First-principles data

monoclinic Zr4N5 (space group C2/m), gap: HSE06, wavelength: 270, period: 109, width: 33, height: 163; PBEsol, with independent particles; film n at 270 nm 2.77; k_film(270 nm) 1.28